* MgO in Fm-3m, Ni on Mg's site, charge -1, spin 1/2, about D2h symmetry, nucleus: Mg with 6 O at 1.99 to 2.12 Å, 4.23 Å from the atom with the most spin, mean of 2 alike: hybrid DFT (HSE06) (remark: the isotropic part lacks core polarization) ²⁵Mg principal hyperfine coupling constant of smallest magnitude -0.42 MHz, intermediate-magnitude principal value of the ²⁵Mg hyperfine tensor -0.43 MHz, ²⁵Mg principal hyperfine coupling constant of largest magnitude -0.73 MHz